Calculated properties

With ωB97M-V//ωB97X-D3(BJ), we obtain for gaseous GaMe3(thf) (name: trimethyl(tetrahydrofuran)gallium) (remark: the ion is at best metastable) a Ga-centred 4p character of the orbital holding the additional electron in the fragmented anion of 50 %, a Ga-centred 4s character of the orbital holding the additional electron in the fragmented anion of 15 %, a H-centred 1s character of the orbital holding the additional electron in the fragmented anion of 9 %, a C-centred 2p character of the orbital holding the additional electron in the fragmented anion of 8 %, a C-centred 2s character of the orbital holding the additional electron in the fragmented anion of 4 % and a contribution from outside the free atoms' occupied shells to the added electron's orbital in the fragmented anion of 14 %.